(100)-oriented YAu₂Al₂ surface (I4/mmm), 6.1 Å film
functional: r²SCAN+D3(BJ)
surface energy: 1.70 J/m2